Simulation summary

MoCo₂ [Cmcm, No. 63], (001) face, 6.1 Å thick film by SevenNet-l3i5 (machine-learned potential) => surface energy 2.8 J/m2
La₄RhIn [C2/c, No. 15], (001) face, 11.2 Å thick film by r2SCAN meta-GGA => surface energy 0.8 J/m2